HSE06 run on monoclinic HfO2 (P21/c), Nb on Hf's site next to Y on Hf's site, charge -1, spin 1/2, about C1 symmetry, nucleus: Hf with 7 O at 2.01 to 2.28 Å, 3.4 Å from the atom with the most spin finished: net spin on the atom (in its Voronoi cell) = 0.005 electrons, net d spin on the atom (in its PAW sphere) = 0.005 electrons